Simulation summary

Compound & System & Method & Remark & Mean nearest-neighbor distance of P [Å] & Displacement of P from the lattice site [Å] & Mean nearest-neighbor distance of the replaced atom in the undoped host [Å] & Mean linear lattice strain if the cell were freed [%] & Lattice strain along c if the cell were freed [%] & Lattice strain perpendicular to c if the cell were freed [%] \\
\hline
P63mc 4H-SiC with 6.25% P occupancy of the C sublattice (3.0×10²¹ cm⁻³) & periodic array of neutral dopants, site beside 4 Si (hexagonal), at the undoped r2SCAN lattice, site symmetry 3m & r²SCAN & not checked against measurements; another form is close in energy, and other methods may prefer it & 2.151 & 0.06 & 1.886 & 1.253 & 1.397 & 1.180 \\